Al3Ti (I4/mmm), free-standing 3.21 nm thick (001) film, D022 structure, 15 atomic layers, both faces Al-terminated / DFT-r2SCAN / relaxed interlayer spacing (layers 1 and 2 from the top): 2.044 Å / relaxed interlayer spacing (layers 2 and 3 from the top): 2.109 Å / relaxed interlayer spacing (layers 3 and 4 from the top): 2.144 Å
amorphous Ta3N5, reaction Ta-N + CH3OH → Ta-OCH3 + H-N of one molecule with one Ta-N bond, at one 2.09 Å bond picked as typical, with the attacked Ta bonded to 5 N, and the leaving N to 4 Ta at angles of 97°, 99° and 148° to the bond / PBE0-D3(BJ) on r2SCAN+rVV10 geometries (remark: a learned potential made the glass) / calculated gap of the cell at Γ (before the molecule comes): 3.05 eV
amorphous SiO2 on amorphous InGaZnO4, In atom (bonded to 5 O at 2.04 to 2.35 Å; 2.5 Å from the defect's centre; 4.5 Å into the amorphous InGaZnO4 from the interface) at C on O's site with added H (charge +5; 5.2 Å into the amorphous InGaZnO4 from the interface) in a stack / r2SCAN ΔSCF on HSE06 geometries (remark: atoms' shifts narrowly missed their lab check; one small model of the interface; includes a wider rearrangement of the stack; an unsure alignment; atoms move off their sites) / core-level In 3d binding-energy shift (relative to the mean line inside the amorphous InGaZnO4 without the defect): 0.68 eV
amorphous-phase GaF3, reaction Ga(PMe3)2* + 3 F* → Ga vacancy + GaF3(PMe3)2(g) at a top Ga atom (originally bonded to 5 F), 1.39 nm² cell / HSE06-D3(BJ)//r2SCAN+rVV10 (remark: not checked against measurements; one site of one small amorphous model) / desorption energy of the etch product: 3.87 eV
cubic Y2O3 (Ia-3), Cu on Y's site, on the Y site with 6 O neighbours at a mean 2.28 Å, net spin 2 μB at charge 0 and 1 μB at charge -1, in a metastable form at charge -1 / HISS (remark: such values missed their lab check) / relaxation energy (charge 0, from the geometry of charge -1): 1.18 eV / Huang Rhys factor (charge 0, from the geometry of charge -1): 30 / effective phonon energy (charge 0, along the 0/-1 configuration coordinate): 34 meV / relaxation energy (charge -1, from the geometry of charge 0): 1.34 eV / Huang Rhys factor (charge -1, from the geometry of charge 0): 41 / effective phonon energy (charge -1, along the 0/-1 configuration coordinate): 28 meV
gas-phase dissociative electron attachment e⁻ + V(OH)(OEt)3 → V(OH)(OEt)2⁻ + OEt / PBE0-D3(BJ)//ωB97X-D3(BJ) (remark: not checked against measurements; a structure keeps a stray imaginary mode) / thermochemical threshold energy at 0 K: 2.52 eV
bare β-Si3N4(0001), Si atom (in H2ISi; bonded to 2 H and I, and to N of the surface) of reacted SiH2I2 (split into H2ISi (on N and Si) and I (on Si)), coverage 0.67 per nm² / r2SCAN ΔSCF on r2SCAN+rVV10 geometries (remark: its lab check passed, but had no case like this; the surface is metastable, as it has a lower form; other products may be lower) / core-level Si 2p3/2 binding energy (from the vacuum level of the adsorbate-free surface, calibrated to one measured line): 107.27 eV / core-level Si 2p3/2 binding-energy shift (relative to the substrate's own line): 0.46 eV / initial-state part of the Si 2p3/2 shift (relative to the substrate's own line): 0.48 eV / final-state (screening) part of the Si 2p3/2 shift (relative to the substrate's own line): -0.02 eV
In-Ga-Zn oxide (amorphous, 2:3:1 metal atomic ratio), Ga atom (bonded to 4 O; 2.30 Å from the defect) at interstitial H (charge -1; as a hydroxyl; nearest metals Ga at 2.3 Å, In at 2.8 Å, In at 2.8 Å, In at 2.9 Å and Ga at 2.9 Å) / HSE06 on r2SCAN geometries (remark: such values missed their lab check; a learned potential made the glass; metals trap two of the electrons, and in HSE06 such forms are almost never as stable as charge +1; includes a lasting rearrangement of the glass) / quadrupole coupling C_Q of ⁷¹Ga: -15.7 MHz
bare Ge(100), with buckled dimers (p(2×2)), surface Ge atom (bonded to 3 Ge, and to Mo of the adsorbate; 1.8 Å below the adsorbate-free surface's top heavy atom) beside the adsorbed product of the step MoO2Cl* → MoO2* + Cl* (earlier: MoO2Cl2 dissociates at its bond to Cl), coverage 0.78 per nm² / r2SCAN on r2SCAN+rVV10 geometries (remark: the product may have lower forms) / Bader charge of Ge (ground state): -0.12 e / Bader charge of Ge (with the core hole, counting its charge): -0.45 e
the reaction Al(CH3CH(CH2)CH3)2(Cp)* → Al(CH3CH(CH2)CH3)(Cp)* + CH3CH(CH2)CH3* on Al-terminated D023-ZrAl3(110) / harmonic transition-state theory on optB88-vdW//rev-vdW-DF2 (remark: the same calculation in rev-vdW-DF2 missed its lab check on barriers) / log10 of the forward rate constant in s⁻¹ (200 °C): 10.8 / log10 of the forward rate constant in s⁻¹ (300 °C): 11.1 / log10 of the forward rate constant in s⁻¹ (400 °C): 11.3 / log10 of the backward rate constant in s⁻¹ (300 °C, per site at unit coverages): 6.8 / log10 of the reaction probability per collision from the gas (300 °C): 0.0
α-cristobalite SiO2(101) with 4.9 single silanols per nm², C atom (in C7H5O2Ru; bonded to H, 2 C and Ru; one of 5 alike) of the adsorbed product of the step O-H* + RuCpEt(CO)2 → O-Ru(C5H5)(CO)2* + C2H6, coverage 0.61 per nm² / PBEsol ΔSCF on r2SCAN+rVV10 geometries (remark: not checked against measurements; the product may have lower forms) / core-level C 1s binding-energy shift (relative to C bonded to H, 2 C and Ru in gaseous RuCpEt(CO)2): 0.54 eV
N vacancy with 2 H atoms added near the interface between Si3N4 and Si(001), 2.1 Å into the amorphous Si3N4 from interface 1 / HISS (remark: one site in one model; shallow levels aren't counted; includes a wider rearrangement of the stack; the defect moves or rebonds away from this site) / stable charge with the Fermi level at the VBM of Si: 3 e / stable charge with the Fermi level at the CBM of Si: -1 e
amorphous As2Se3, one NO molecule, at one cell's bottleneck, centred 2.6 Å from the nearest atom of the undisturbed glass, closest contact N to As 2.49 Å / PBE0-D3(BJ) on r2SCAN+rVV10 geometries (remark: not checked against measurements; a learned potential made the glass; the search can miss sites where the gas takes an electron or reacts; the gas only turns or shifts at the saddle; the barrier is only a lower bound for its path) / barrier to permeation (highest point of the easiest path through the glass, relative to the free gas): 0.56 eV / barrier to diffusion (highest point of the easiest path through the glass, relative to the lowest site): 0.77 eV
the aqueous cleavage of the Nb-N bond of NbO(OH)2-NHNbO(OH)2 (a cluster model of the oxidised surface of a nitride of Nb) by H3PO4, 3 further explicit waters, etchant at 1 mol/L, a path on which the metal first binds the new group / PBE0-D3(BJ)/SMD//B3LYP-D4 (remark: this method missed its lab check; the change with temperature is unreliable; the metal has fewer neighbors than in many solids, so may react far more easily than its film; the metal may hold too few waters; ωB97M-V's barriers on metals are below measured ones; forms with a further bridge, which can be much lower, were left out) / log10 of the Eyring rate per bond in s⁻¹ (80 °C, 1 mol/L of etchant): 7.3 / log10 of the Eyring rate per bond in s⁻¹ (160 °C, 1 mol/L of etchant): 8.4
non-crystalline SiOₓ of composition x = 1.5 (Si44O66 cell), reaction Si-O + NH3 → Si-NH2 + H-O of one molecule with one Si-O bond, at one 1.63 Å bond picked as typical, with the attacked Si bonded to 4 O, and the leaving O to 2 Si at an angle of 156° to the bond / r2SCAN+rVV10 (remark: the glass is a bond-switching model) / zero-point correction to the energy of the molecule beside the bond before it reacts (relative to the free gas and the empty glass): 0.09 eV / zero-point correction to the transition-state energy (relative to the free gas and the empty glass): 0.07 eV / zero-point correction to the reaction energy (from the free gas and the empty glass): 0.09 eV
TaN (P-6m2), iodine in an interstitial position, I takes a site of N and pushes that atom out, under 1 bar each of HI and H2, if no compound forms / PBEsol on rescaled r2SCAN geometries (remark: not checked against measurements; the small cell strains the interstitial, raising its energy) / log10 of the solubility in I atoms per host atom (100 °C): -214.9 / log10 of the solubility in I atoms per host atom (400 °C): -121.7 / log10 of the solubility in I atoms per host atom (800 °C): -78.4
acetic acid adsorbed on GaN(0001), with three Cl for every four top Ga atoms, coverage 0.95 per nm², intact / r2SCAN+rVV10 (remark: the slab has an unscreened polarization field; a bond of the surface opens) / deformation energy of the surface: 1.47 eV / deformation energy of the adsorbate: 0.20 eV / interaction energy of the deformed adsorbate and surface: -2.50 eV / nonlocal dispersion term of the adsorption energy: -0.30 eV
Sc/W co-substituted HfO2 (monoclinic, P21/c) with cation fractions of 6.25% and 3.12%, respectively, stress-free, one quasi-random Hf29Sc2WO64 cell / HSE06 on r2SCAN+rVV10 geometries (remark: not checked against measurements) / highest filled level relative to the polar Pca21 phase's (aligned at the anions): 0.04 eV / lowest empty level relative to the polar Pca21 phase's (aligned at the anions): -0.10 eV
thermal atomic layer deposition of TiSi2 from TiBr4 followed by SiH2Cl2 on the Si/Ti-terminated (131) surface of C54-TiSi2 (indexed with a < b < c), doses: 10 Pa for 2 s then 100 Pa for 10 s, with 5 s purges / a mean-field microkinetic model on optB88-vdW//rev-vdW-DF2 (worse than guessing on published processes) (remark: this model missed its lab check; some by-products' volatility is assumed; saturation is unsure, as dense layers rebuild the surface; no growth of TiSi2; that may be false, as this functional puts deposition too far uphill) / net Si growth per cycle (400 °C): 0.16 atoms/nm² / net Ti growth per cycle (400 °C): 0.079 atoms/nm²
Al diffusion along the coincidence interface between Cu (111) and Ti (0001), matched at 4:3 surface cells, rotated by 30°, Ti strained by -0.6% and -0.6% / DFT-r2SCAN (remark: this method missed its lab check; an idealized interface; may depend on the cell's width) / segregation energy from its most stable site in bulk Cu (negative if bound): -0.02 eV
In-Ga-Zn oxide (amorphous, 1:3:6 metal atomic ratio), O atom (neighbours Zn at 1.95 Å (which has 4 O), Zn at 1.96 Å (4 O), Zn at 2.01 Å (4 O), Zn at 2.11 Å (4 O); 2.0 Å from the defect) at an O vacancy (charge +2; the missing O was bonded to 1 Ga and 3 Zn; nearest metals Zn at 2.0 Å, Zn at 2.1 Å, Zn at 2.1 Å, Ga at 2.5 Å and Zn at 3.2 Å), 1 eV broadening, energy scale calibrated to ZnO's measured peak / r2SCAN with a full core hole (remark: such values missed their lab check; a learned potential made the glass) / onset of the O K-edge absorption (where the cross-section reaches 0.25 Mb): 531.93 eV / centroid of the O K-edge absorption (over 528 to 548 eV): 538.61 eV / peak energy of the O K-edge absorption (1st of 4 peaks): 533.3 eV / peak energy of the O K-edge absorption (2nd of 4 peaks): 536.9 eV / peak energy of the O K-edge absorption (3rd of 4 peaks): 541.9 eV / peak energy of the O K-edge absorption (4th of 4 peaks): 545.4 eV
gaseous Rh(C2H4), name: (ethylene)rhodium / binary-encounter-Bethe (BEB) theory on G0W0 levels//ωB97X-D3(BJ) (remark: not checked against measurements) / total electron-impact ionization cross section at 8 eV: 0.229 Å² / total electron-impact ionization cross section at 10 eV: 1.44 Å² / total electron-impact ionization cross section at 12 eV: 2.83 Å² / total electron-impact ionization cross section at 15 eV: 4.89 Å² / total electron-impact ionization cross section at 20 eV: 7.96 Å² / total electron-impact ionization cross section at 30 eV: 11.8 Å²
In-Ga-Zn oxide (amorphous, 2:1:1 metal atomic ratio), O atom (bonded to 1 In and 2 Ga; 3.49 Å from the defect) at an O vacancy holding one H (charge -1; as H on metal; the missing O was bonded to 1 In, 1 Ga and 1 Zn; nearest metals Ga at 1.5 Å, In at 1.9 Å, Zn at 2.4 Å, Ga at 3.4 Å and Ga at 3.6 Å) / DFT-r2SCAN (remark: such values missed their lab check; a learned potential made the glass; it may ionize in a larger cell; metals trap two of the electrons, and in HSE06 such forms are almost never as stable as charge +1) / quadrupole coupling C_Q of ¹⁷O: 5.11 MHz / field-gradient asymmetry η: 0.59
Si0.5Ge0.5(100)-(2×1):H surface (initially one H per dimer atom) with HCl added at a coverage of 1.6 nm⁻², recoil ejection of H from the surface, kick along the outward normal to the H atom, which has 1 H-Ge bond to the surface and lies 0.49 Å below the highest atom, 1.22 nm² cell at 0 K / DFT-r2SCAN / length of its H-Ge bond to the surface (before the kick): 1.54 Å / Bader charge of the kicked H (before the kick): -0.26 e
free-standing (110) slab of tetragonal (P42/nmc) HfO2 with 6 cation layers, indexed on a 3.6 × 3.6 × 5.2 Å cell, with 2 NH3 taken up on each face per 26 Å² cell / PBEsol on r2SCAN+rVV10 geometries (remark: not checked against measurements; it may have no barrier to the lower form; the bare film was held to its symmetry; only metastable) / energy change from the bare film (per NH3 taken up, negative if favorable): -0.901 eV
Ga2O3 (amorphous), O atom (bonded to 3 Ga at 1.86 to 2.00 Å), defect-free, quenched sample 7 / r2SCAN with semicore states (remark: such values missed their lab check; a learned potential made the glass) / quadrupole coupling C_Q of ¹⁷O: 6.31 MHz
C (Fd-3m), germanium-sulfur pair (Ge_C–S_C), charge -1, spin 1/2, about Cs symmetry, nucleus: C with 4 C at 1.50 to 1.58 Å, 1.5 Å from the atom with the most spin / r2SCAN on HSE06 geometries (remark: in a test radical the isotropic part was over 25% off the all-electron value) / isotropic ¹³C hyperfine coupling a: 51.3 MHz / axial ¹³C hyperfine coupling b (A∥ = a + 2b): 1.07 MHz
Ag(001)/P4mm-PbZr0.5Ti0.5O3(001)/Ag(001) junction in short circuit, 16 cation planes thick, ending in (Zr,Ti)O2 below and PbO above, ordered alloy, fcc Ag strained to fit the film, single domain / TASK on r2SCAN+rVV10 geometries (remark: not checked against measurements; sensitive to the k-mesh; an interface reacted; such voltages were far off in lab checks, mostly with the wrong sign) / built-in voltage (top electron barrier minus bottom, at zero displacement field): 0.24 V
amorphous indium gallium oxide with an atomic In:Ga ratio of 3:1, O atom (neighbours In at 2.10 Å (which has 5 O), In at 2.15 Å (6 O), In at 2.17 Å (6 O)), defect-free, quenched sample 7, 1 eV broadening, energy scale calibrated to ZnO's measured peak / r2SCAN with half a core hole (remark: such values missed their lab check; a learned potential made the glass) / onset of the O K-edge absorption (where the cross-section reaches 0.25 Mb): 531.13 eV / centroid of the O K-edge absorption (over 528 to 548 eV): 538.14 eV / peak energy of the O K-edge absorption (1st of 2 peaks): 533.0 eV / peak energy of the O K-edge absorption (2nd of 2 peaks): 538.5 eV
hydroxylated wurtzite ZnO(0001) with a bridging OH density of 5.6 × 10¹⁴ cm⁻², surface Zn atom (bonded to 4 O, and to N of the adsorbate; 1.1 Å below the adsorbate-free surface's top heavy atom) beside the adsorbed product of the step O-H* + Sn(iPr)(NMe2)3 → O-Sn(iPr)(NMe2)2* + HNMe2, coverage 0.92 per nm² / r2SCAN+rVV10 (remark: the slab has an unscreened polarization field; the product may have lower forms) / shortest bond length Zn-O: 1.99 Å / longest bond length Zn-O: 2.26 Å / bond length Zn-N (to the adsorbate): 2.19 Å
initially bare 4H-SiC(11-20) slab + 7.5 O nm⁻², 1.07 nm² cell / RPBE//r2SCAN+rVV10 (remark: a rebuilt layer, which a real surface needn't reach; r2SCAN+rVV10 missed its lab check on level shifts) / shift of the vacuum level from the unmodified surface (against the potential deep in the slab): 0.47 eV
antipolar orthorhombic (Pbca) ZrO2 doped with 6.25 cat.% In, charge-compensated by oxygen vacancies on 1.56% of the O sites, clamped to the polar phase's (001) plane at +2% biaxial strain, in its own lowest orientation, one quasi-random Zr30In2O63 cell / DFT-PBEsol (remark: not checked against measurements) / shortest edge of the pseudocubic cell: 4.951 Å / middle edge of the pseudocubic cell: 5.161 Å / longest edge of the pseudocubic cell: 5.362 Å